DFT results

Calculations on InGe$_{2}$SbTe$_{5}$ (space group P3m1, no. 156) with r²SCAN+rVV10 yield a colour parameter L* of 81, a redness (a*) of 1, a color parameter b* of -4 and a colour coordinate C* (CIELAB) of 4. Calculations on ScPdPt (space group P6$_{3}$/mmc, no. 194) with r2SCAN meta-GGA yield a colour parameter L* of 73, a redness (a*) of 1, a color parameter b* of -1 and a colour coordinate C* (CIELAB) of 2.